optB88-vdW on rev-vdW-DF2 geometries run on pristine anatase TiO2(101), ordered monolayer of the sulfonic acid C10H5F17O3S (R-SO3H → RSO3* + H*, R = 1H,1H,2H,2H-perfluorodecyl, H* on a surface anion), coverage 2.58 molecules nm⁻², 1 per surface cell (remark: not checked against measurements) finished: reaction energy per molecule (from the uncoated surface and the gas, negative if favourable) = -3.08 eV
RPBE at r²SCAN's lattice run on gallium nitride (GaN), Na atom occupying a Ga lattice site, charge -2, C3v symmetry, local vibrational mode: the 2nd highest of 7, mostly of atoms other than the defect's Na (remark: may lie within the host's longitudinal optical band) finished: harmonic wavenumber = 755 cm-1
ωB97M-V/SMD//B3LYP-D4 run on the aqueous oxidation of the Si-P bond of Si(OH)3-PH2 (a cluster model of phosphorus-doped silicon) by HO2⁻, 3 further explicit waters, etchant at 1 mol/L, multistep oxidation (remark: this method missed its lab check) finished: electronic energy of the reactant complex relative to the separated reactants = -79.9 kJ/mol, electronic energy of the first transition state relative to the separated reactants (Si-O forms) = -48.5 kJ/mol, electronic energy of the first intermediate relative to the separated reactants (adduct) = -73.8 kJ/mol, electronic energy of the second transition state relative to the separated reactants (Si-P breaks) = -53.9 kJ/mol, electronic energy of the second intermediate relative to the separated reactants (with the bond broken and a new group on the center) = -72.5 kJ/mol, electronic energy of the third transition state relative to the separated reactants (P-O forms and O-O breaks) = -22.2 kJ/mol
TASK run on near-interface P_Si in the SiO2/Si(001) system, 7.8 Å deep in Si, measured from interface 1 (remark: one site in one model; shallow levels aren't counted) finished: stable charge across the gap of Si = 1 e
rev-vdW-DF2 run on SiH3SiH2 adsorbed on Ir(211) precovered with 12.8 F per nm², 1.09 nm² cell (remark: this method missed its lab check on clean surfaces; the layer rearranges into a higher form than its reference, and a lower one may exist; an adsorbate has partly split; an adsorbed state may be short-lived) finished: formation energy (against SiH4(g) and H2(g)) = -1.87 eV
binary-encounter-Bethe (BEB) theory on Hartree-Fock orbitals with an ωB97M-V threshold run on gaseous Nb(SiMe3)Cl4, name: tetrachloro(trimethylsilyl)niobium (remark: not checked against measurements) finished: total electron-impact ionization cross section at 10 eV = 0.203 Å², total electron-impact ionization cross section at 12 eV = 0.559 Å², total electron-impact ionization cross section at 15 eV = 2.84 Å², total electron-impact ionization cross section at 20 eV = 9.56 Å², total electron-impact ionization cross section at 30 eV = 18.7 Å², total electron-impact ionization cross section at 50 eV = 26.0 Å²
r2SCAN run on Nb4N3 in I4/mmm, vacancy-mediated migration of Ca, substituting for Nb, as a complex with a vacant Nb site (remark: not checked against measurements; activation energies built on it missed their lab check) finished: migration barrier (within the (001) plane) = 3.55 eV, upper bound on the migration barrier (in all three dimensions) = 4.71 eV, top of the highest hop in which the guest moves (above the lowest guest-vacancy pair) = 3.35 eV
RPBE run on diffusion of the pair of substitutional B and a vacancy on Si sites along the (101) twin boundary in C54 TiSi2, in the a<b<c setting (remark: not checked against measurements) finished: segregation energy from the same defect in bulk TiSi2 (negative if bound) = -1.36 eV
r²SCAN on r²SCAN+rVV10 geometries run on Ru(0001) fully covered with fcc-site H, C atom (in a molecule with no bond to the surface; bonded to 3 H and N; one of 6 alike) of intact adsorbed HfCp(NMe2)3, adsorbate coverage of 0.99 per nm² (remark: at best metastable, as a reacted form is lower) finished: Bader charge of C (ground state) = 0.33 e, Bader charge of C (with the core hole, counting its charge) = -0.75 e, adsorbate's gain of Bader electrons with the core hole (which overstates the charge transfer) = 0.31
LAK on r²SCAN geometries run on Ge:O (Fd-3m, [O] = 6.8×10²⁰ cm⁻³, 1.56% of Ge sites), periodic array of neutral dopants, at the undoped r2SCAN lattice, site symmetry mm2, no spin-orbit coupling, conduction band edge taken at L (remark: not checked against measurements; another form is close in energy, and other methods may prefer it) finished: computed mean energy of the impurity band in the gap (above the valence band edge) = 0.21 eV, computed bottom of the impurity band in the gap (above the valence band edge) = -0.05 eV, computed top of the impurity band in the gap (above the valence band edge) = 0.48 eV, filling of the impurity band in the gap = 1 %, share on O of the impurity band in the gap = 3 %, share on O's neighbors of the impurity band in the gap = 40 %
r2SCAN run on Al8SbAs7 in F-43m, Be atom occupying an Al lattice site, ordered-alloy host, Wyckoff position 16e, coordinated by 3 As and 1 Sb (mean bond length 2.49 Å) finished: Bader charge of the Be atom (defect charge -1) = 1.56 e
r²SCAN+rVV10 on rescaled r²SCAN geometries run on ditantalum nitride (Ta2N) in P-31m, Br bound to the N vacancy, lowest-energy V_N site, Br coordination: 6 Ta + 3 N, incl. E_f(V_N), μ_Br from HBr with H2 released, μ_N from pure N (remark: not checked against measurements) finished: solution energy (without zero-point energy) = 9.17 eV, solution energy (with zero-point energy from r2SCAN) = 9.19 eV
PBEsol run on scandium and vanadium co-doped tetragonal-phase HfO2 (P42/nmc), at 9.38% and 9.38% of cation sites, respectively, no applied stress, one SQS realization with cell contents Hf26Sc3V3O64 (remark: the same calculation in r2SCAN+rVV10 missed its lab check; the tetragonal cell is distorted, and is tetragonal only on average; the cell is held, and may deform if free; linear only in small fields) finished: mean static permittivity (at fixed strain) = 44.9, lowest principal static permittivity (at fixed strain) = 21.7, middle principal static permittivity (at fixed strain) = 47.1, highest principal static permittivity (at fixed strain) = 66.0
r²SCAN-D4//ωB97X-D3(BJ) run on gaseous RuO(CH3O)F3 finished: energy of the triplet relative to the singlet = 12.3 kJ/mol
TASK run on near-interfacial C atom occupying one Si site in a stack of SiO2 on the polar planes of 4H-SiC, distance from interface 2 1.4 Å, within 4H-SiC, (000-1) C-face in contact with SiO2 (remark: one site in one model; shallow levels aren't counted; includes a wider rearrangement of the stack) finished: stable charge with the Fermi level at the VBM of 4H-SiC = 2 e, stable charge with the Fermi level at the CBM of 4H-SiC = 0.00 e
PBEsol on HSE06 geometries run on wurtzite ZnO in P63mc, Mo on Zn's site, charge +3, spin 1/2, about Cs symmetry, nucleus: Mo with 5 O at 1.79 to 2.16 Å, part of the defect and with the most spin finished: net spin on the atom (in its Voronoi cell) = 0.730 electrons
r²SCAN on r²SCAN+rVV10 geometries run on free-standing (011) slab of polar orthorhombic (Pca21) ZrO2 with 6 cation layers, c as the polar axis, unpassivated (remark: not checked against measurements; it may have no barrier to the lower form; only metastable) finished: vacuum level at the polarization's positive face minus that at its negative face = -1.07 eV
optB86b-vdW run on bilayer of BiTeBr (Te-Bi-Br from the bottom) on BiTeBr (Br-Bi-Te from the bottom) in AcB BcA stacking, sites labeled bottom to top, uppercase for anions and lowercase for cations (remark: not checked against measurements; sensitive to the choice of valence shells) finished: energy relative to AcB CaB stacking = 116.17 meV per unit cell, interlayer spacing between the facing atomic planes = 3.988 Å
LAK on r²SCAN geometries run on amorphous GaZnO_x (Ga/Zn = 1/2), O atom (bonded to 1 Ga and 2 Zn; to 1 Ga and 3 Zn without the defect; 3.02 Å from the defect) at an O vacancy holding one H (charge -1; as H on metal; the missing O was bonded to 1 Ga and 3 Zn; nearest metals Zn at 1.8 Å, Zn at 1.9 Å, Zn at 1.9 Å, Ga at 2.3 Å and Zn at 3.2 Å) (remark: such values missed their lab check; a learned potential made the glass; metals trap two of the electrons, and in HSE06 such forms are almost never as stable as charge +1) finished: quadrupole coupling C_Q of ¹⁷O = 4.03 MHz
binary-encounter-Bethe (BEB) theory on G0W0 levels//ωB97X-D3(BJ) run on gaseous SiCl2(OEt), name: dichloro(ethoxo)silicon (remark: not checked against measurements) finished: electron-impact ionization rate coefficient (Maxwellian electrons, kT = 2 eV) = 3.4e-16 m³/s, electron-impact ionization rate coefficient (Maxwellian electrons, kT = 3 eV) = 2.9e-15 m³/s, electron-impact ionization rate coefficient (Maxwellian electrons, kT = 5 eV) = 2.1e-14 m³/s, electron-impact ionization rate coefficient (Maxwellian electrons, kT = 10 eV) = 1.1e-13 m³/s
rev-vdW-DF2 run on solid Fe(tBu-dad)2, molecular crystal, space group Pnma, 4 formula units per primitive cell (remark: this method missed its lab check on differences between like compounds; this functional's sublimation energies depend on the pseudopotentials) finished: static sublimation energy (no vibrations) = 127.4 kJ/mol, sublimation enthalpy at 298 K (estimated as the static energy minus 2RT) = 122.5 kJ/mol, energy to separate the crystal into unrelaxed molecules = 129.2 kJ/mol, energy change of a free molecule on relaxing from its shape in the crystal = -1.8 kJ/mol
harmonic transition-state theory on r²SCAN+rVV10//rev-vdW-DF2 run on the reaction chd* → cyclo[CH2CHCHCHCHCH]* + H* on Rh(111) precovered with 2.5 Me-amd per nm², 1.57 nm² cell, Me-amd: N,N'-dimethylacetamidinate, chd: 1,3-cyclohexadiene (remark: the same calculation in rev-vdW-DF2 missed its lab check on clean surfaces' barriers; the slab's lower magnetic state isn't used; may be too fast, as any rise to the separated fragments isn't counted) finished: log10 of the forward rate constant in s⁻¹ (200 °C) = 11.0, log10 of the forward rate constant in s⁻¹ (300 °C) = 11.4, log10 of the forward rate constant in s⁻¹ (400 °C) = 11.6
HSE06 (relaxed in HSE06) run on O at an interstitial site in amorphous In-Ga-Zn oxide (In:Ga:Zn = 10:1:1 at. ratio), where, in charge state 0, a peroxide bond joins an O lying 2.12 Å from In and 2.15 Å from Ga to an O lying 2.17 and 2.18 Å from two In atoms (remark: a learned potential made the glass; not checked against measurements, and a related check on crystals missed; one site in one model; includes a lasting rearrangement of the glass; a lower form of another sort isn't counted) finished: effective correlation energy U = -0.75 eV
rev-vdW-DF2 run on OOH(ads) on N(CH3)2-precovered Mo(110) with a N(CH3)2 areal density of 4.5 × 10^14 cm⁻², A = 1.12 nm² finished: shortest bond from adsorbate O to surface Mo = 2.25 Å, O-O bond length within the adsorbate = 1.46 Å, O-H bond length within the adsorbate = 1.04 Å